With r²SCAN, we obtain for TmCo2Si2 in I4/mmm a ρ of 8.11 g/cc, an energy relative to competing phases of -93 meV/atom and a N(E_F) of 0.40 per eV per atom.
With r2SCAN0, we obtain for Ba7Sr8Mg(O2)16 in P1 a net magnetization of 0.0 μ_B/atom.
With r²SCAN, we obtain for LiRh3 in Imm2 a lowest E_f (antisite pair) of 0.92 eV.
With G₀W₀@r2SCAN, we obtain for magnesium aluminum oxide spinel a computed E_g^QP (G₀W₀) of 8.80 eV.
Calculations on V4GaN2 in Cmcm with r²SCAN yield a bulk modulus K of 209 GPa.
Calculations on SrAlGeH in P3m1 with an optimally tuned hybrid (PBE-based) yield a tuned fraction of short-range exact exchange of 19.4 % and a spread of the WF selected for tuning of 5.67 Å².
With HSE06, as a correction to r2SCAN+rVV10, we obtain for TlGaF6(01-12) surface in R-3 an ionization potential from the HSE06 hybrid functional of 11.93 eV and a HSE06 electron affinity of 6.91 eV.
With RPBE, we obtain for the (30-32) surface of hexagonal Pd2Ge in P-62m a WF of 4.5 eV.